{"formula": "Sc2TiAlC", "sg": "P4/mmm", "xc": "r2SCAN", "closest Ti–C contact distance [angstrom]": 2.12, "closest Sc–C contact distance [angstrom]": 2.23, "closest Sc–Al contact distance [angstrom]": 3.08}
{"formula": "La3AsTe2", "sg": "#12", "xc": "r²SCAN+rVV10", "closest La–As contact distance [angstrom]": 3.04, "closest La–Te contact distance [angstrom]": 3.19}
{"formula": "intermetallic LaMgPtAl", "sg": "#38", "xc": "r2SCAN", "closest Pt–Al contact distance [angstrom]": 2.64, "closest Mg–Pt contact distance [angstrom]": 2.70, "closest La–Pt contact distance [angstrom]": 2.83}
{"formula": "cesium rubidium silver antimonide Cs2RbAg3Sb2", "sg": "#166", "xc": "r²SCAN+rVV10", "closest Ag–Sb contact distance [angstrom]": 2.70, "closest Cs–Sb contact distance [angstrom]": 3.74, "closest Cs–Rb contact distance [angstrom]": 4.22}
{"formula": "molybdenum iron boride MoFe2B", "sg": "#63", "xc": "r2SCAN", "closest Fe–B contact distance [angstrom]": 2.13, "closest Mo–B contact distance [angstrom]": 2.35}
{"formula": "LaRhGe", "sg": "I41md", "xc": "r2SCAN", "closest Rh–Ge contact distance [angstrom]": 2.45, "closest La–Rh contact distance [angstrom]": 3.11}
{"formula": "C10H12Br10S8", "sg": "P-1", "xc": "r²SCAN+rVV10", "closest C–H contact distance [angstrom]": 1.09, "NN C–C separation [angstrom]": 1.39, "closest C–S contact distance [angstrom]": 1.68, "closest C–Br contact distance [angstrom]": 1.85, "NN Br–Br separation [angstrom]": 2.39}
{"formula": "sodium hafnium vanadium selenide Na3HfV2Se6", "sg": "#12", "xc": "r2SCAN", "closest V–Se contact distance [angstrom]": 2.62, "closest Hf–Se contact distance [angstrom]": 2.66, "closest Na–Se contact distance [angstrom]": 2.94}
{"formula": "platinum tin antimonide Pt2SnSb", "sg": "#187", "xc": "r2SCAN", "NN Pt–Pt separation [angstrom]": 2.74, "closest Pt–Sb contact distance [angstrom]": 2.77, "closest Pt–Sn contact distance [angstrom]": 2.77}
{"formula": "Ca2YVO6", "sg": "P21/c", "xc": "r2SCAN", "closest V–O contact distance [angstrom]": 1.87, "closest Y–O contact distance [angstrom]": 2.22, "closest Ca–O contact distance [angstrom]": 2.33}
{"formula": "yttrium iridium fluoride YIrF6", "sg": "#148", "xc": "r2SCAN", "closest Ir–F contact distance [angstrom]": 2.01, "closest Y–F contact distance [angstrom]": 2.18}
{"formula": "intermetallic Ca6PdAg2", "sg": "#71", "xc": "r2SCAN", "NN Ag–Ag separation [angstrom]": 2.70, "closest Ca–Ag contact distance [angstrom]": 2.96, "closest Ca–Pd contact distance [angstrom]": 3.14}